When antipolar orthorhombic Pbca Hf0.5Zr0.5O2 (lattice-matched to the polar phase's (001) plane under +2% biaxial strain, own minimum-energy orientation, cation disorder from a single Hf16Zr16O64 SQS) is calculated with HSE06 on r2SCAN+rVV10 geometries (remark: not checked against measurements), the computed E_gap is 5.57 eV.
We ran HSE06 on r2SCAN+rVV10 geometries on polar orthorhombic (Pca21) ZrO2 with Al on 3.12% of the cation sites and F on 1.56% of the anion sites (zero pressure, one Zr31AlO63F SQS) (remark: not checked against measurements) and found that its computed E_gap (counting any defect levels) is 5.56 eV.
When polar orthorhombic (Pca21) ZrO2 with Mg on 6.25% of the cation sites and compensating vacancies on 3.12% of the O sites (stress-free, one quasi-random Zr30Mg2O62 cell) is calculated with HSE (remark: not checked against measurements), the computed E_gap (counting any defect levels) is 5.31 eV.
When wurtzite AlN with Mg on 25% of the cation sites and Zr on 25% of the cation sites (stress-free, one quasi-random Al24Mg12Zr12N48 cell) is calculated with GGA-PBEsol (remark: the same calculation in HSE06 missed its lab check), the computed E_gap (counting any defect levels) is 1.77 eV.
When Sc/Nb co-substituted Pca2₁ HfO2 (Sc on 6.25% of cation sites, Nb on 6.25% of cation sites) (fully relaxed at zero stress, one Hf28Sc2Nb2O64 special quasirandom structure, uniform switching path that exchanges the polar and spacer layers) is calculated with HSE06 on r2SCAN+rVV10 geometries (remark: another path to the same state is lower), the computed E_gap (at the transition state) is 5.10 eV.
When monoclinic (P21/c) ZrO2 with Si on 12.5% of the cation sites, with the dopants clustered on neighbouring sites (stress-free, Zr28Si4O64 cell) is calculated with HSE06 on r2SCAN+rVV10 geometries (remark: not checked against measurements; the monoclinic phase is strongly distorted), the computed E_gap (counting any defect levels) is 5.09 eV.
We ran r²SCAN on monoclinic (P21/c) Hf0.5Zr0.5O2 with Al on 9.38% of the cation sites and P on 9.38% of the cation sites (stress-free, one quasi-random Hf13Zr13Al3P3O64 cell) (remark: not checked against measurements) and found that its computed E_gap (counting any defect levels) is 4.08 eV.
We ran HSE06 on r2SCAN+rVV10 geometries on zinc-blende-type GaN alloyed with Y at a cation fraction of 4.17% (zero pressure, one Ga46Y2N48 SQS) (remark: this method missed its lab check) and found that its computed E_gap (counting any defect levels) is 3.08 eV.
We ran DFT-LDA on vacancy-containing SrTiO3 perovskite (1 Sr-site and 1 O-site vacancy in 4 formula units) (most stable ordering identified (Cm), optimized at zero stress) (remark: not checked against measurements) and found that its computed E_gap is 2.02 eV.
When AlN, layered hexagonal, buckling suppressed by constraint, Sc dopant on 29.2% of cation sites (zero pressure, one Al34Sc14N48 SQS) is calculated with HSE06 on r2SCAN+rVV10 geometries (remark: this method missed its lab check), the computed E_gap (counting any defect levels) is 2.82 eV.
We ran r2SCAN+rVV10 on wurtzite Al0.75Sc0.25N with Ga on 16.7% of the cation sites ((0001) film at -1% biaxial strain, one quasi-random Al28Sc12Ga8N48 cell) (remark: the same calculation in HSE06 missed its lab check) and found that its computed E_gap (counting any defect levels) is 4.04 eV.
We ran HSE on tetragonal HfO2:La,Nb (P42/nmc, 12.5% La and 12.5% Nb relative to all cations) (zero pressure, one Hf24La4Nb4O64 SQS) (remark: not checked against measurements; the tetragonal cell is distorted, and is tetragonal only on average) and found that its computed E_gap (counting any defect levels) is 4.72 eV.
We ran HSE06 on r2SCAN+rVV10 geometries on GaN, layered hexagonal, buckling suppressed by constraint, Er dopant on 50% of cation sites (zero pressure, one Ga24Er24N48 SQS) (remark: this method missed its lab check; 4f levels left out) and found that its computed E_gap (counting any defect levels) is 2.14 eV.
We ran HSE on tetragonal (P42/nmc) ZrO2 with S on 6.25% of the anion sites (unstrained Zr32O60S4 supercell) (remark: not checked against measurements; the tetragonal cell is distorted, and is tetragonal only on average) and found that its computed E_gap (counting any defect levels) is 4.04 eV.
We ran HSE06 on r2SCAN+rVV10 geometries on polar orthorhombic Hf0.5Zr0.5O2 (space group 29) with cation-site Lu at 6.25% and compensating O vacancies on 1.56% of the O sublattice (zero external stress, single Hf15Zr15Lu2O63 SQS cell, concerted ferroelectric switching by O migration across the cation layers via Pbcm) and found that its computed E_gap (at the transition state) is 4.75 eV.
When Al0.75Sc0.25N in the sodium chloride structure with Mg occupying 18.8% of the cation positions and 6.25% of the N positions left vacant to balance the charge (zero pressure, one Al27Sc12Mg9N45 SQS) is calculated with GGA-PBEsol (remark: the same calculation in HSE06 missed its lab check), the computed E_gap (counting any defect levels) is 0.98 eV.